With PBEsol on rescaled r2SCAN geometries, we obtain for hydrogen trapped by the carbon vacancy in titanium silicon carbide [P6₃/mmc] (H coordination: 6 Ti, incl. E_f(V_C) vs. elemental C, H source: H₂ gas) (remark: not checked against measurements) a heat of solution without zero-point correction of 1.37 eV and an energy of dissolution (r2SCAN ZPVE included) of 1.40 eV.